DFT results

Calculations on GeSi3C4 (P3m1) (-0.75% biaxial strain in the (0001) plane) with PET-MAD-S 1.6 (machine-learned potential) yield a strain energy Es of 2.110 meV per atom and a mean in-plane stress σ∥ (positive = tensile) of -4.256 GPa.

Calculations on In6Se7 (P21/m) (+0.8% biaxial strain in the (001) plane) with r2SCAN yield a strain energy Es of 0.735 meV per atom and a mean in-plane stress σ∥ (positive = tensile) of 0.590 GPa.

With PBEsol, we obtain for KNa2Cl3 (Immm) (+3% uniaxial strain along [100]) a strain energy Es of 1.562 meV per atom and a uniaxial stress σ (positive in tension) of 0.851 GPa.

With PET-OMat-S+D3(BJ) (machine-learned potential), we obtain for Cd2PI (R3m) (-1.5% biaxial strain in the (0001) plane) a strain energy Es of 4.258 meV per atom and a mean in-plane stress σ∥ (positive = tensile) of -1.487 GPa.

Calculations on hafnium zirconium sulfide (Hf2ZrS6) (#12) (-1.5% biaxial strain in the (001) plane) with PET-OMat-S+D3(BJ) (machine-learned potential) yield a strain energy Es of 3.255 meV per atom and a mean in-plane stress σ∥ (positive = tensile) of -1.680 GPa.

Calculations on GaAl2PAs2 (P3m1) (+0.75% biaxial strain in the (0001) plane) with PBE yield a strain energy Es of 1.204 meV per atom and a mean in-plane stress σ∥ (positive = tensile) of 1.172 GPa.

Calculations on intermetallic RuCuAl4 (#97) (+1% uniaxial strain along [110]) with SevenNet-l3i5 (machine-learned potential) yield a strain energy Es of 0.456 meV per atom and a uniaxial stress σ (positive in tension) of 0.928 GPa.

With PET-MAD-S 1.6 (machine-learned potential), we obtain for indium aluminum oxide (InAlO3) (#155) (+0.75% uniaxial strain along [1-100]) a strain energy Es of 0.496 meV per atom and a uniaxial stress σ (positive in tension) of 2.026 GPa.

Calculations on zirconium titanium oxide (ZrTiO4) (#31) (+1% biaxial strain in the (001) plane) with PBEsol yield a strain energy Es of 0.998 meV per atom and a mean in-plane stress σ∥ (positive = tensile) of 0.939 GPa.

With PET-OMat-S (machine-learned potential), we obtain for lithium copper zirconium antimonide (LiCuZr4Sb6) (#121) (-2% uniaxial strain along [110]) a strain energy Es of 1.687 meV per atom and a uniaxial stress σ (positive in tension) of -1.187 GPa.

With SevenNet-0 (machine-learned potential), we obtain for In3P2As (P3m1) (-1% biaxial strain in the (0001) plane) a strain energy Es of 1.878 meV per atom and a mean in-plane stress σ∥ (positive = tensile) of -1.098 GPa.

Calculations on KPtS6I (#149) (+0.75% biaxial strain in the (10-10) plane) with MACE-MPA-0 (machine-learned potential) yield a strain energy Es of 0.285 meV per atom and a mean in-plane stress σ∥ (positive = tensile) of 0.201 GPa.

With PET-OMat-S (machine-learned potential), we obtain for NbVW2Ge4Si4 (#47) (+2.25% shear strain between [010] and [100]) a strain energy Es of 1.670 meV per atom and a σ_shear of 1.599 GPa.

With r2SCAN, we obtain for intermetallic HfZr3Au6In6 (#121) (-2.4% biaxial strain in the (001) plane) (remark: doubtful) a strain energy Es of 12.35 meV per atom.

Calculations on tantalum nitride (TaN) (#189) (+3% biaxial strain in the (0001) plane) with PET-OMat-S (machine-learned potential) yield a strain energy Es of 39.89 meV per atom and a mean in-plane stress σ∥ (positive = tensile) of 17.87 GPa.

With PET-OMat-S (machine-learned potential), we obtain for intermetallic Nb3Mn8Al (#156) (-2% biaxial strain in the (0001) plane) a strain energy Es of 9.979 meV per atom and a mean in-plane stress σ∥ (positive = tensile) of -6.506 GPa.